Calculated properties

DFT-r2SCAN gives Nb2Re3 [C2/m] a DOS near E$_F$ (about ±0.2 eV) of 0.709 states/eV per atom.
DFT-r2SCAN predicts that D022 tantalum trialuminide (ε$_{biax}$ = +1% in the (001) plane) has a DOS near E$_F$ (about ±0.2 eV) of 0.152 states/eV per atom, an average Fermi velocity of 3.266 10⁵ m/s, a strain energy of 3.312 meV per atom and an average of the two in-plane principal stresses (tension taken as positive) of 3.321 GPa.